Simulation summary

With r²SCAN+rVV10, we obtain for single Nb atom on free-standing monolayer 1H-MoTe2 with one Te of the top layer substituted by O (remark: not checked against measurements; the top is a crossing of two electronic states; assumes that the spin changes freely) a penetration barrier through the sheet from the most stable site of 4.03 eV. Calculations on lone zirconium adatom on suspended monolayer 1H-MoSe2 with one Mo vacancy and its entire first Se coordination shell of six atoms also vacant with RPBE on r²SCAN+rVV10 geometries (remark: not checked against measurements; the empty opening is metastable; leaving the opening costs more) yield a penetration barrier through the sheet from the most stable site of 0.21 eV.